Cu4TlS3 [P4/mmm], neutral Cu interstitial, 32-atom cell | HISS | density of states within about 0.4 eV of the Fermi level 0.306 states/eV per atom
Bi2Sb2TeSe5, two-dimensional structure | HSE06@PBE | calculated band gap 1.07 eV